First-principles data

Compound  System  Method  Remark  Result
gaseous tetrakis(diethylamido)zirconium (Zr(NEt2)4)  N atom (bonded to 2 C and Zr; one of 4 alike), isolated molecule  r2SCAN on r2SCAN+rVV10 geometries  -  Bader charge of N (ground state) -1.31 e; Bader charge of N (with the core hole, counting its charge) -1.21 e; range of the initial-state N 1s shifts over the like atoms (highest less lowest) 0.19 eV
neutral Ti atom interacting with a neutral Xe atom in vacuum  lowest electronic state found, spin-unrestricted  scalar-relativistic CCSD(T)  unlike r2SCAN's  net number of unpaired spins (3 Å apart) 2